First-principles data

At the r2SCAN meta-GGA level, the Co-Sn compound Co₃Sn₄ (R3̄m) shows a C13 of 96.23 GPa, a C33 of 164.4 GPa, a C44 of 43.68 GPa, a highest spin moment of any atom of 1.318 Bohr magnetons, a ν (Hill average) of 0.365 and a longitudinal wave velocity of the polycrystalline aggregate of 4.231 km/s.
At the MACE-MPA-0 (machine-learned potential) level, the Sc-Ir-Cd compound Sc₃Ir₂Cd₃ (P6̄2m) shows a polycrystalline shear modulus in the Voigt-Reuss-Hill approximation of 37.98 GPa, a Hill Young's modulus EH of 100.2 GPa, a C11 of 157.0 GPa, a C12 of 72.13 GPa, a C13 of 64.68 GPa and a C33 of 123.4 GPa.